Simulation summary

formula & space group & case & functional & remark & result \\
\hline
InPd7As2 & I4/mmm & - & Meep, on r²SCAN+rVV10 & - & photomask dense-line image contrast 97.7 %; best focus (BF) difference between two pitches on the photomask 6.6 nm \\
rhombohedral LaGaO3 & R-3c & (10-14) surface & r2SCAN & - & E_surf 1.19 J/m2 \\
AlMn6LuGe5 & P-6m2 & - & r2SCAN & - & net magnetization 0.00 μB per atom \\
TaTiHoO6 & P21/c & - & r²SCANh & 4f levels left out & calculated min. direct gap 4.87 eV; calculated band gap with SOC 4.85 eV \\